Calculated properties

At the DFT (PBE) level, a neutral Sb vacancy (site 1 of 3) in ordered GaSb₀.₅As₀.₅ (P3m1) (36-atom cell) shows an average outward movement of the atoms coordinating the defect site of -0.417 angstrom and a displacement d_max of the most displaced host atom of 1.144 angstrom.